DFT results

Crystal, System, Method, Remark, Result
"amorphous mixed oxide of indium, gallium and zinc in the atomic proportions 3:2:1", "O atom (bonded to 4 In and 1 Zn; 3.16 Å from the defect) at an O vacancy holding one H (charge +1; as H on metal; the missing O was bonded to 2 In, 1 Ga and 1 Zn; nearest metals Ga at 1.9 Å, Zn at 2.1 Å, In at 2.3 Å, In at 2.7 Å and In at 3.2 Å)", r2SCAN, such values missed their lab check; a learned potential made the glass, nuclear quadrupole coupling constant C_Q of ¹⁷O -1.96 MHz; electric field gradient asymmetry parameter 0.25
amorphous In-Ga-Zn oxide (In:Ga:Zn = 2:1:1), "O atom (bonded to 2 In and 1 Zn; to 3 In and 1 Zn without the defect; 2.74 Å from the defect) at an O vacancy holding one H (charge -1; as H on metal; the missing O was bonded to 3 In and 1 Zn; nearest metals Zn at 1.7 Å, In at 1.9 Å, In at 2.0 Å, In at 2.4 Å and Ga at 3.7 Å)", HSE06 on r2SCAN geometries, "such values missed their lab check; a learned potential made the glass; it may ionize in a larger cell; metals trap two of the electrons, and in HSE06 such forms are almost never as stable as charge +1", nuclear quadrupole coupling constant C_Q of ¹⁷O 5.12 MHz
amorphous In-Ga-Zn oxide (In:Ga:Zn = 1:4:1), "O atom (bonded to 1 In and 2 Ga; 3.32 Å from the defect) at interstitial H (charge +1; as a hydroxyl; nearest metals Ga at 2.4 Å, Zn at 2.5 Å, Ga at 3.1 Å, Ga at 3.2 Å and Ga at 3.3 Å)", r2SCAN, such values missed their lab check; a learned potential made the glass; includes a lasting rearrangement of the glass, nuclear quadrupole coupling constant C_Q of ¹⁷O 4.91 MHz; electric field gradient asymmetry parameter 0.09
amorphous In-Ga oxide (In:Ga = 1:5), "O atom (bonded to 3 Ga; 2.64 Å from the defect) at an O vacancy (charge +2; the missing O was bonded to 4 Ga; nearest metals Ga at 2.1 Å, Ga at 2.3 Å, Ga at 2.4 Å, Ga at 2.7 Å and Ga at 3.1 Å)", LAK on r2SCAN geometries, such values missed their lab check; a learned potential made the glass; includes a lasting rearrangement of the glass, nuclear quadrupole coupling constant C_Q of ¹⁷O 6.12 MHz
non-crystalline In2O3, "O atom (bonded to 3 In at 2.09 to 2.21 Å), defect-free, quenched sample 5", r2SCAN with semicore states, such values missed their lab check; a learned potential made the glass, nuclear quadrupole coupling constant C_Q of ¹⁷O 3.50 MHz
"amorphous mixed oxide of indium, gallium and zinc in the atomic proportions 3:1:1", "O atom (bonded to 2 In and 1 Ga; 1.59 Å from the defect) at interstitial H (charge -1; as a hydroxyl; nearest metals Ga at 2.4 Å, Zn at 2.5 Å, In at 2.6 Å, In at 2.8 Å and In at 2.9 Å)", LAK on r2SCAN geometries, "such values missed their lab check; a learned potential made the glass; it may ionize in a larger cell; metals trap two of the electrons, and in HSE06 such forms are almost never as stable as charge +1; includes a lasting rearrangement of the glass", nuclear quadrupole coupling constant C_Q of ¹⁷O 2.53 MHz
In-Ga-O in the amorphous phase (In:Ga at. ratio 3:1), "O atom (bonded to 4 In; 3.96 Å from the defect) at interstitial H (charge +1; as a hydroxyl; nearest metals Ga at 2.5 Å, In at 2.6 Å, In at 2.9 Å, In at 3.0 Å and In at 3.1 Å)", LAK on r2SCAN geometries, such values missed their lab check; a learned potential made the glass, nuclear quadrupole coupling constant C_Q of ¹⁷O 2.33 MHz
In-Zn-O in the amorphous phase (In:Zn at. ratio 2:1), "O atom (bonded to 3 In and 1 Zn; 3.70 Å from the defect) at an O vacancy (charge +2; the missing O was bonded to 3 In and 1 Zn; nearest metals Zn at 2.0 Å, In at 2.4 Å, In at 2.5 Å, In at 2.6 Å and In at 3.3 Å)", LAK on r2SCAN geometries, such values missed their lab check; a learned potential made the glass, nuclear quadrupole coupling constant C_Q of ¹⁷O 2.45 MHz
In-Zn-O in the amorphous phase (In:Zn at. ratio 1:5), "O atom (bonded to 4 Zn; 2.75 Å from the defect) at an O vacancy with one H 2.7 Å away (charge -1; as H on metal; the missing O was bonded to 4 Zn; the metals nearest to the vacant site are Zn at 1.6 Å, Zn at 1.7 Å, Zn at 1.7 Å, Zn at 2.8 Å and Zn at 3.1 Å)", LAK on r2SCAN geometries, "such values missed their lab check; a learned potential made the glass; metals trap two of the electrons, and in HSE06 such forms are almost never as stable as charge +1; the sign means little, as η is near 1", nuclear quadrupole coupling constant C_Q of ¹⁷O 0.91 MHz
"amorphous mixed oxide of indium, gallium and zinc in the atomic proportions 3:1:2", "O atom (bonded to 1 In and 2 Ga; to 2 In and 2 Ga without the defect; 3.16 Å from the defect) at an O vacancy with one H 2.3 Å away (charge -1; as H on metal; the missing O was bonded to 3 In and 1 Ga; the metals nearest to the vacant site are Ga at 1.8 Å, In at 2.1 Å, In at 2.3 Å, In at 2.7 Å and Zn at 3.0 Å)", HSE06 on r2SCAN geometries, "such values missed their lab check; a learned potential made the glass; the structure isn't a minimum in HSE06; it may ionize in a larger cell; metals trap two of the electrons, and in HSE06 such forms are almost never as stable as charge +1", nuclear quadrupole coupling constant C_Q of ¹⁷O 3.78 MHz
In-Zn-O in the amorphous phase (In:Zn at. ratio 5:1), "O atom (bonded to 4 In; 3.07 Å from the defect) at interstitial H (charge -1; as H on metal; nearest metals In at 1.9 Å, In at 1.9 Å, In at 3.1 Å, In at 3.3 Å and Zn at 3.4 Å)", r2SCAN, such values missed their lab check; a learned potential made the glass; usually not the lowest form at this charge, nuclear quadrupole coupling constant C_Q of ¹⁷O 2.06 MHz; electric field gradient asymmetry parameter 0.59
Ga-Zn-O in the amorphous phase (Ga:Zn at. ratio 2:1), "O atom (bonded to 2 Ga; 1.44 Å from the defect) at interstitial H (charge +1; as a hydroxyl; nearest metals Ga at 2.2 Å, Ga at 2.4 Å, Ga at 2.6 Å, Ga at 3.1 Å and Zn at 3.3 Å)", LAK on r2SCAN geometries, such values missed their lab check; a learned potential made the glass, nuclear quadrupole coupling constant C_Q of ¹⁷O 4.92 MHz